DFT results

Compound; Space group; Theory; Volume [Å³/atom]
KNa2P; Fm-3m; DFT (PBEsol); 23.0